DFT results

SnTaZr2Se8, neutral vacant selenium site (site 4 of 8) in a sheet, simulation box of 36 atoms
functional: HSE06
work function: 5.19 eV

Mo3Ru5 (space group P-6m2), Fe substituting for Mo (site 2 of 2), 8.33% Fe
functional: HSEsol
D(E) averaged from about 0.4 eV below to about 0.4 eV above EF: 0.688 states/eV per atom

Al2Y4La, thin (11-20)-oriented layer, thickness: approx. 8 Å, indexing: ordered cell, substitution: Ga for outermost Al
functional: LDA
computed E_gap: 0.00 eV

A15 AuTa3 (space group Pm-3n), vanadium substitutional on tantalum, 1-in-24 replacement
functional: r2SCAN+rVV10
D(E) averaged from about 0.4 eV below to about 0.4 eV above EF: 1.016 states/eV per atom
spin polarisation in the vicinity of the Fermi level: 5.01 %
total spin moment per cell: 4.712 μB
largest on-site spin moment: 1.418 μB

NiPd3 (space group I4/mmm), (1 0 0) face, 7.6 Å thick layer
functional: MS1
work function: 4.83 eV

CdSiP2 (space group I-42d)
functional: evGW@r2SCAN
computed E_gap: 2.00 eV
expt.: band gap 2.2 eV (chalcopyrite, 298 K)

CuPbF6 (space group R-3)
functional: PBEsol
mean atomic volume: 14.8 Å^3/atom

Ag3Sr2BaO6 (space group C2/m)
functional: r2SCAN-L
D(E) averaged from about 0.4 eV below to about 0.4 eV above EF: 0.177 states/eV per atom

6H-FeBaO3 (space group P63/mmc), boron substitutional on oxygen (site 1 of 2), 1-in-18 replacement
functional: r²SCAN
unit cell dimension a: 5.728 angstrom
lattice parameter c: 14.47 angstrom
avg. dopant–NN distance (2 neighbors): 1.322 angstrom
change in cell volume per atom: 10.08 %

TiClI2 (space group Ama2), neutral vacant titanium site, simulation box of 32 atoms
functional: r2SCAN+D3(BJ)
total spin moment per cell: 4 μB
largest on-site spin moment: 0.976 μB

Sn3Ag2Se8 (space group C2/m), (1 0 0) face, 12.5 Å thick layer
functional: r²SCAN
surface energy σ: -0.04 J/m^2

Pt2Rh4Sc2B (space group I4/mmm), (1 0 1) face, 18.4 Å thick layer
functional: SevenNet-0 (machine-learned potential)
surface energy σ: 1.36 J/m^2